Relaxed structures from a DFT study of a Si dangling bond (backed by three Si, a centre of the Pb family) near the interface of SiO2 on Si0.75Ge0.25(110) strained to Si

They can include metastable forms and reference structures, such as a clean host or a free molecule. Learned potentials proposed many of the starting structures, and made any amorphous part.

A reaction's end (Ge24H6O73Si128, charge -1, net moment 1 μB), relaxed in r2SCAN:
231
Lattice="10.8886 0 0 0 11.5491 0 -0.1192 0.8476 31.2664" pbc="T T T"
H 2.482 8.801 0.16
Si 3.209 10.203 0.449
Si 1.534 0.269 0.648
Si 7.963 2.188 0.649
Si 1.513 4.056 0.554
Si 7.981 6.114 0.637
Si 1.363 7.731 0.647
Si 2.883 5.974 0.682
Si 2.909 2.178 0.794
Si 6.708 4.161 0.838
Si 6.712 8.061 0.848
Si 8.078 9.957 0.806
Si 6.662 0.253 0.863
Si 0.026 0.322 2.5
Si 9.518 2.221 2.463
Si 0.034 4.139 2.459
Si 9.511 6.047 2.466
Ge 0.011 8 2.597
Si 9.539 9.969 2.617
Si 4.043 6.08 2.716
Si 3.962 9.955 2.656
Si 5.361 0.269 2.785
Si 4.068 2.208 2.794
Ge 5.42 4.153 2.808
Ge 5.382 8.051 2.786
Si 1.244 0.293 4.541
Si 8.175 2.215 4.465
Si 1.297 4.181 4.492
Si 8.208 6.071 4.495
Si 6.797 0.316 4.617
Ge 2.625 2.218 4.645
Si 2.679 6.066 4.606
Si 1.322 7.968 4.621
Ge 2.661 9.932 4.631
Ge 8.188 9.921 4.605
Si 6.87 4.151 4.661
Si 6.819 7.967 4.663
Si 10.856 0.261 6.508
Ge 9.475 2.19 6.484
Ge -0.014 4.171 6.495
Si 4.088 6.058 6.505
Si 9.5 6.109 6.465
Si -0.018 7.996 6.545
Si 5.465 0.267 6.561
Ge 4.085 2.223 6.593
Si 5.477 4.159 6.555
Si 5.438 7.984 6.566
Si 4.086 9.911 6.566
Si 9.519 9.905 6.582
Ge 8.126 6.073 8.425
Ge 1.347 0.275 8.472
Si 6.795 0.274 8.492
Si 2.705 2.228 8.533
Si 8.129 2.2 8.471
Si 1.337 4.116 8.482
Si 6.778 4.114 8.493
Ge 2.719 6.06 8.474
Si 1.341 8.012 8.474
Si 6.75 8.021 8.52
Si 2.746 9.885 8.498
Si 8.152 9.908 8.496
Si 9.491 2.191 10.395
Si -0.01 4.088 10.409
Si 4.079 6.093 10.435
Ge 9.548 6.068 10.404
Si 0.021 8.022 10.433
Si 9.517 9.905 10.411
Si -0.031 11.825 10.434
Ge 5.408 11.82 10.442
Si 4.011 2.204 10.467
Ge 5.415 4.127 10.457
Si 5.429 7.994 10.476
Si 4.036 9.871 10.467
Si 8.133 2.189 12.322
Si 2.679 2.185 12.395
Si 1.319 4.102 12.351
Si 6.781 4.093 12.413
Ge 2.676 6.065 12.355
Ge 8.134 6.053 12.387
Si 1.304 8.018 12.409
Si 6.741 7.991 12.434
Si 2.708 9.895 12.42
Ge 8.16 9.896 12.387
Si 1.345 11.804 12.359
Si 6.774 11.835 12.402
Si 4.056 2.165 14.308
Ge 9.522 2.211 14.256
Si 0.007 4.147 14.295
Si 5.422 4.067 14.33
Ge 4.096 6.061 14.334
Si 9.528 6.059 14.308
Si 5.417 11.816 14.327
Si -0.031 7.979 14.351
Si 5.423 8.029 14.393
Si 4.025 9.913 14.395
Si 9.481 9.861 14.378
Ge 0.017 11.771 14.353
Si 1.452 4.09 16.153
Ge 8.077 6.047 16.203
Si 2.773 2.159 16.267
Ge 8.197 2.185 16.275
Si 6.738 4.084 16.265
Si 2.722 6.026 16.27
Si 8.076 9.901 16.266
Si 1.35 11.84 16.344
Si 6.75 11.818 16.261
Ge 1.303 7.968 16.365
Si 6.69 8.012 16.39
Si 2.71 9.917 16.383
Si 0.184 4.185 18.068
Si 9.515 5.932 18.061
Si 4.108 2.173 18.217
Si 9.662 2.317 18.183
Si 5.439 4.101 18.232
Si 4.03 5.983 18.205
Si 9.409 9.96 18.173
Si 5.447 11.788 18.214
Si 10.665 7.964 18.258
Si -0.036 11.803 18.266
Si 5.288 7.938 18.362
Si 3.997 9.965 18.384
H 3.193 2.164 19.399
O 8.631 2.743 19.405
O 8.605 5.496 19.377
O 1.039 4.333 19.492
O 6.428 11.728 19.544
O 6.383 4.099 19.598
O 3.107 5.982 19.574
O 8.525 10.095 19.57
O 0.849 11.575 19.642
O 6.099 7.668 19.801
O 3.127 10.262 19.774
Si 7.96 4.119 19.942
Si 1.907 5.334 20.429
Si 0.275 7.917 20.535
Si 7.423 10.856 20.465
Si 1.771 10.639 20.59
O 1.01 6.542 21.021
O 1.074 9.246 21.021
H 9.844 7.951 21.198
Si 6.107 8.189 21.323
O 6.648 9.714 21.315
O 8.248 4.121 21.51
O 8.088 11.891 21.517
O 2.5 4.5 21.671
O 4.627 8.217 22.001
O 1.972 11.457 21.963
O 6.983 7.212 22.301
O 3.113 2.098 22.609
O 4.96 3.986 22.581
Si 3.363 3.691 22.739
Si 7.704 0.834 23.007
O 6.611 2.015 23.014
Si 8.724 4.597 22.954
O 9.186 6.157 23.021
Si 2.094 0.974 23.167
O 9.973 3.717 23.454
Si 8.101 7.274 23.488
O 0.717 1.688 23.64
Si 6.087 3.416 23.61
Si 4.447 8.335 23.606
O 8.419 8.867 23.664
O 9.038 1.272 23.78
O 7.375 4.371 23.848
O 7.017 11.165 23.785
O 3.204 9.274 23.984
Si 10.218 2.288 24.18
O 4.125 6.859 24.216
O 5.82 8.925 24.25
O 2.935 4.073 24.264
Si 7.228 9.714 24.413
O 2.684 11.77 24.48
H 0.368 9.199 24.838
O 0.784 10.063 24.837
O 5.334 3.267 25.048
Si 2.383 10.256 24.979
O 7.825 6.85 25.05
Si 3.886 3.8 25.557
O 10.132 2.535 25.787
Si 3.618 6.697 25.751
O 2.016 6.969 25.854
O 7.591 9.934 25.973
O 10.301 7.154 26.105
O 9.084 4.888 26.341
O 4.002 5.231 26.318
Si 8.817 6.483 26.282
H 6.646 0.718 26.452
O 3.228 2.683 26.5
O 2.861 10.007 26.512
O 4.386 7.844 26.579
Si 0.809 7.03 26.926
Si 9.472 3.44 26.958
Si 6.761 10.911 26.986
O 5.307 10.276 27.192
Si 4.075 9.268 27.287
O 8.134 2.808 27.628
O 8.153 7.069 27.63
O 1.409 1.275 27.828
Si 2.667 2.274 27.949
O 0.886 5.749 27.88
O 0.99 8.299 27.895
O 10.492 3.576 28.21
O 7.48 10.938 28.431
O 9.887 12.046 28.559
O 2.189 3.624 28.714
O 9.655 9.446 28.686
O 3.805 1.512 28.81
Si 0.806 4.455 28.825
O 3.854 8.872 28.842
O 7.467 4.984 28.931
Si 7.475 3.385 28.997
Si 7.449 6.582 28.996
Si 0.557 12.114 29.002
O 5.93 2.942 29.066
O 5.923 7.135 29.067
Si 0.316 9.17 29.059
Si 8.93 10.843 29.088
O 1.09 10.587 29.171
Si 4.777 7.986 29.846
Si 4.835 2.109 29.905
O 8.318 2.917 30.311
O 8.323 7.047 30.29
O 0.675 1.322 30.425
O 0.565 4.862 30.37
O 0.393 8.457 30.513
O 5.62 0.974 30.741
O 3.787 6.985 30.651
O 8.859 10.913 30.692
O 5.541 9 30.838
O 3.997 3.051 30.915
H 5.619 5.047 30.982

A reaction's end (Ge24H6O73Si128, charge -1, net moment 1 μB), relaxed in r2SCAN:
231
Lattice="10.8886 0 0 0 11.5491 0 -0.1192 0.8476 31.2664" pbc="T T T"
Si 1.48 0.313 0.624
Si 7.918 2.15 0.637
Si 1.495 4.087 0.552
Si 7.953 6.064 0.636
Si 2.85 6.027 0.685
Si 1.45 7.89 0.657
Si 2.714 9.872 0.709
Si 2.886 2.193 0.777
Si 6.666 4.123 0.84
Si 6.699 8.024 0.845
Si 8.063 9.923 0.81
Si 6.618 0.202 0.852
Si -0.01 0.29 2.506
Si 9.48 2.188 2.454
Si 0.003 4.105 2.455
Si 9.481 6.011 2.466
Ge 0.001 7.938 2.573
Si 9.525 9.912 2.623
Si 4.014 6.037 2.716
Si 3.975 9.894 2.696
Si 5.336 0.236 2.783
Si 4.031 2.169 2.789
Ge 5.387 4.11 2.814
Ge 5.381 7.984 2.795
Si 1.224 0.258 4.539
Si 8.15 2.18 4.467
Si 1.271 4.149 4.489
Si 8.187 6.033 4.499
Si 6.774 0.279 4.617
Ge 2.598 2.187 4.648
Si 2.653 6.034 4.609
Si 1.283 7.928 4.611
Ge 2.629 9.888 4.638
Ge 8.171 9.891 4.607
Si 6.847 4.117 4.661
Si 6.81 7.933 4.673
Si 10.842 0.235 6.51
Ge 9.46 2.165 6.483
Ge 10.861 4.146 6.499
Si 4.074 6.036 6.502
Si 9.484 6.08 6.465
Si 5.45 0.249 6.564
Ge 4.07 2.205 6.591
Si 5.464 4.14 6.559
Si 5.423 7.963 6.573
Si 10.853 7.967 6.551
Si 4.074 9.893 6.565
Si 9.505 9.881 6.584
Ge 8.115 6.06 8.426
Ge 1.339 0.269 8.47
Si 6.787 0.263 8.49
Si 2.698 2.221 8.535
Si 8.12 2.189 8.473
Si 1.329 4.105 8.476
Si 6.769 4.1 8.49
Ge 2.712 6.048 8.474
Si 1.332 7.999 8.474
Si 6.743 8.011 8.523
Si 2.733 9.875 8.503
Si 8.143 9.896 8.503
Si 9.493 2.191 10.391
Si -0.011 4.087 10.408
Si 4.079 6.092 10.433
Ge 9.55 6.069 10.399
Si 0.021 8.024 10.435
Si 9.52 9.905 10.41
Si -0.031 11.825 10.44
Ge 5.407 11.818 10.446
Si 4.013 2.204 10.463
Ge 5.414 4.127 10.458
Si 5.429 7.992 10.479
Si 4.037 9.867 10.462
Si 8.139 2.2 12.322
Si 1.323 4.112 12.348
Si 2.684 2.195 12.396
Si 6.787 4.105 12.409
Ge 2.683 6.073 12.357
Ge 8.141 6.063 12.386
Si 1.31 8.027 12.403
Si 6.745 8 12.43
Si 2.714 9.903 12.416
Ge 8.166 9.906 12.385
Si 1.352 11.813 12.356
Si 6.781 11.847 12.401
Si 4.068 2.187 14.306
Ge 9.534 2.23 14.252
Si 5.437 4.087 14.331
Si 0.018 4.167 14.296
Ge 4.112 6.08 14.331
Si 9.54 6.076 14.305
Si -0.022 7.994 14.35
Si 5.427 11.838 14.326
Si 5.434 8.049 14.394
Si 4.039 9.935 14.39
Si 9.494 9.88 14.374
Ge 0.027 11.791 14.35
Si 1.466 4.113 16.152
Ge 8.093 6.069 16.201
Si 2.788 2.182 16.264
Ge 8.214 2.205 16.273
Si 6.754 4.105 16.264
Si 2.738 6.048 16.268
Si 8.09 9.922 16.263
Si 6.764 11.839 16.257
Si 1.362 11.863 16.339
Ge 1.316 7.989 16.361
Si 6.704 8.034 16.389
Si 2.722 9.938 16.379
Si 0.2 4.206 18.068
Si 9.53 5.952 18.059
Si 4.123 2.193 18.214
Si 9.678 2.339 18.18
Si 5.454 4.121 18.23
Si 4.043 6.002 18.204
Si 9.422 9.981 18.172
Si 5.46 11.808 18.212
Si 10.678 7.986 18.253
Si -0.024 11.825 18.264
Si 5.299 7.957 18.36
Si 4.01 9.985 18.381
H 3.206 2.185 19.395
O 8.643 2.763 19.4
O 8.62 5.517 19.376
O 1.055 4.352 19.493
O 6.441 11.746 19.543
O 6.396 4.122 19.597
O 3.126 5.995 19.577
O 8.535 10.112 19.568
O 0.862 11.598 19.64
O 6.106 7.683 19.801
O 3.139 10.283 19.769
Si 7.974 4.14 19.94
Si 1.923 5.352 20.431
Si 0.288 7.935 20.53
Si 7.431 10.869 20.464
Si 1.782 10.658 20.586
O 1.026 6.562 21.019
O 1.084 9.265 21.016
H 9.857 7.966 21.193
Si 6.113 8.202 21.324
O 6.654 9.727 21.314
O 8.261 4.137 21.508
O 8.092 11.899 21.523
O 2.509 4.521 21.679
O 4.632 8.229 22.002
O 1.98 11.47 21.963
O 6.988 7.224 22.302
O 3.116 2.112 22.604
O 4.965 3.998 22.588
Si 3.368 3.703 22.743
Si 7.708 0.841 23.012
O 6.614 2.022 23.018
Si 8.732 4.608 22.956
O 9.19 6.169 23.028
Si 2.1 0.987 23.166
O 9.98 3.728 23.457
Si 8.102 7.283 23.493
O 0.722 1.698 23.643
Si 6.093 3.424 23.614
Si 4.448 8.344 23.607
O 8.421 8.876 23.672
O 9.043 1.284 23.782
O 7.383 4.378 23.847
O 7.024 11.175 23.798
O 3.204 9.284 23.984
Si 10.223 2.298 24.182
O 4.121 6.868 24.215
O 2.94 4.071 24.273
O 5.819 8.934 24.253
Si 7.229 9.72 24.421
O 2.693 11.784 24.479
H 0.371 9.216 24.819
O 0.785 10.081 24.83
Si 2.385 10.27 24.976
O 5.344 3.277 25.054
O 7.818 6.856 25.053
Si 3.895 3.805 25.565
Si 3.608 6.702 25.748
O 10.133 2.542 25.79
O 2.002 6.96 25.844
O 7.587 9.928 25.984
O 10.285 7.159 26.117
O 9.07 4.885 26.336
O 4.003 5.24 26.319
Si 8.805 6.48 26.286
O 3.252 2.687 26.519
O 2.857 10.021 26.511
H 6.665 12.261 26.498
O 4.368 7.849 26.58
Si 0.802 7.033 26.924
Si 9.46 3.44 26.957
Si 6.762 10.894 27.009
O 5.299 10.276 27.2
Si 4.062 9.272 27.291
O 8.122 2.796 27.618
O 8.134 7.041 27.64
O 1.364 1.308 27.786
Si 2.642 2.279 27.946
O 0.873 5.752 27.878
O 1.005 8.304 27.886
O 10.468 3.586 28.218
O 7.472 10.883 28.459
O 9.859 12.029 28.551
O 2.17 3.628 28.714
O 9.678 9.429 28.708
O 3.733 1.479 28.838
Si 0.788 4.462 28.827
O 3.838 8.877 28.847
O 7.368 4.948 28.908
Si 7.442 3.349 28.987
Si 7.413 6.546 28.995
Si 0.534 12.124 28.961
O 5.919 2.833 29.067
O 5.905 7.141 29.073
Si 0.353 9.181 29.06
O 1.108 10.614 29.12
Si 8.93 10.813 29.103
Si 4.792 2.056 29.917
Si 4.752 7.98 29.852
O 8.296 2.908 30.303
O 8.303 6.973 30.291
O 0.66 1.332 30.387
O 0.545 4.87 30.37
O 0.475 8.508 30.519
O 3.768 6.97 30.651
O 8.862 10.898 30.708
O 5.51 0.895 30.778
H 3.537 10.735 30.833
O 3.984 3.042 30.91
O 5.505 8.993 30.857
H 5.579 5.019 30.983
